Computed values

Formula; Space group; Functional; Mean atomic volume [A^3/atom]
Li2CdSiS2Te2; C2, monoclinic; WC; 25
MgMn2HfO6; R3, rhombohedral; MACE-MPA-0 (machine-learned potential); 11